{"compound": "CoAuSi2 (100) surface", "space_group": "Pmn2_1, orthorhombic", "system": "7.0 Å film", "method": "r2SCAN+rVV10", "density of states within about 0.2 eV of the Fermi level [states/eV per atom]": 0.401}
{"compound": "PbBi", "system": "thin (001)-oriented layer, about 13 Å thick, with Cd for the outermost Pb", "method": "GGA-PBEsol", "remark": "doubtful", "density of states within about 0.2 eV of the Fermi level [states/eV per atom]": 0.651}
{"compound": "IrCu", "space_group": "P4/mmm", "system": "(110) surface, 3.8 Å film", "method": "GGA-PBEsol", "density of states within about 0.2 eV of the Fermi level [states/eV per atom]": 2.621}
{"compound": "Co3Ru", "space_group": "P63/mmc", "method": "r²SCAN", "density of states within about 0.2 eV of the Fermi level [states/eV per atom]": 1.168, "spin polarisation near the Fermi level [%]": -16.07, "largest spin moment on one atom [μB]": 1.665}
{"compound": "TiVSi4", "space_group": "P2/c", "system": "(001) surface, 11.5 Å film", "method": "GGA-PBE", "density of states within about 0.2 eV of the Fermi level [states/eV per atom]": 0.530}
{"compound": "B27-TiB (001) surface", "system": "11.3 Å film", "method": "GGA-PBE", "density of states within about 0.2 eV of the Fermi level [states/eV per atom]": 0.693}
{"compound": "Ta2Nb2CN3", "space_group": "P3m1", "method": "r²SCAN", "density of states within about 0.2 eV of the Fermi level [states/eV per atom]": 0.332}
{"compound": "Si3C", "system": "thin (11-20)-oriented layer, about 8 Å thick, with Sn for the outermost Si", "method": "DFT-LDA", "density of states within about 0.2 eV of the Fermi level [states/eV per atom]": 0.276}
{"compound": "HfSeTe", "space_group": "P3m1, trigonal", "system": "free-standing 2D crystal, 1 layer", "method": "DFT-LDA", "density of states within about 0.2 eV of the Fermi level [states/eV per atom]": 0.240}
{"compound": "TaMoSe4", "space_group": "Cm, monoclinic", "system": "free-standing 2D crystal, 2 layers", "method": "PBE+D3(BJ)", "density of states within about 0.2 eV of the Fermi level [states/eV per atom]": 0.587}
{"compound": "MgAl5", "system": "thin (010)-oriented layer, about 7 Å thick ({110} on the underlying cubic axes), with Si for the outermost Al", "method": "r2SCAN+SOC", "density of states within about 0.2 eV of the Fermi level [states/eV per atom]": 0.331}
{"compound": "MoReS4", "space_group": "Pm, monoclinic", "system": "free-standing 2D crystal, 3 layers", "method": "optB86b-vdW", "density of states within about 0.2 eV of the Fermi level [states/eV per atom]": 0.477}
{"compound": "TaNbN", "space_group": "P3m1", "system": "(11-20) surface, 7.7 Å film", "method": "AM05", "density of states within about 0.2 eV of the Fermi level [states/eV per atom]": 0.596}
{"compound": "khatyrkite (Al2Cu)", "system": "(100) face, 12.1 Å film", "method": "GGA-PBEsol", "remark": "doubtful", "density of states within about 0.2 eV of the Fermi level [states/eV per atom]": 0.376}
{"compound": "PbCrO4", "space_group": "Cmmm", "method": "GGA-PBEsol", "density of states within about 0.2 eV of the Fermi level [states/eV per atom]": 0.414, "spin polarisation near the Fermi level [%]": 97.04, "largest spin moment on one atom [μB]": 1.672}
{"compound": "RuCuBC (010) surface", "space_group": "Amm2, orthorhombic", "system": "3.5 Å film", "method": "GGA-PBEsol", "density of states within about 0.2 eV of the Fermi level [states/eV per atom]": 0.791}